{"compound": "reaction H2* + Cl* → HCl* + H* on Si-terminated C54-TiSi2(111) precovered with 10.3 Cl per nm²", "system": "lateral cell area: 1.36 nm²", "method": "harmonic transition-state theory on rev-vdW-DF2", "remark": "this method missed its lab check on clean surfaces' barriers; the surface itself rearranges; the layer rearranges into a lower form than its reference; an adsorbed state may be short-lived; the layer has a lower arrangement that the search missed; the barrier may be far too high, as the path may not begin at the reactant's lowest pose; may include a further rebuilding of the surface; a lower path, on which other bonds change too, may exist", "log10 of the forward rate constant in s⁻¹ (200 °C, per site at unit coverages)": -5.8, "log10 of the forward rate constant in s⁻¹ (300 °C, per site at unit coverages)": -3.2, "log10 of the forward rate constant in s⁻¹ (400 °C, per site at unit coverages)": -1.3, "log10 of the backward rate constant in s⁻¹ (300 °C, per site at unit coverages)": 0.4}
{"compound": "the reaction SiBrI2* → SiI2* + Br* on Si-terminated HfSi(210) (axes b < c < a)", "method": "optB88-vdW//rev-vdW-DF2", "remark": "the same calculation in rev-vdW-DF2 missed its lab check; the saddle is mainly another motion than the bond's breaking; further bonds break past the saddle", "activation barrier from the adsorbed reactant [eV]": 0.04}
{"compound": "clean (110) surface of InAs", "system": "surface In atom (bonded to 3 As, and to O of the adsorbate; 0.2 Å below the adsorbate-free surface's top heavy atom) beside the adsorbed product of the step H2O → OH* + H* (H2O dissociates at a bond to H), θ = 0.64 nm⁻²", "method": "PBEsol ΔSCF on r2SCAN+rVV10 geometries", "remark": "its lab check passed, but had no case like this; its calibration, in a metal, may not carry over; the product may have lower forms", "core-level In 3d5/2 binding energy (from the vacuum level of the adsorbate-free surface, calibrated to one measured line) [eV]": 448.69}
{"compound": "H interstitial close to the Si(111)/Si3N4 interface", "system": "distance to interface 2 = 1.3 Å, in a-Si3N4, CN(N) = 1 at q = +1, CN(N) = 1 at q = -1", "method": "HSE06", "remark": "one site in one model; shallow levels aren't counted; its rebonding leaves an atom further out short of a bond; the H stays a proton, with its electrons on the stack's own atoms", "stable charge with the Fermi level at the VBM of Si [e]": 1, "stable charge with the Fermi level at the CBM of Si [e]": -1}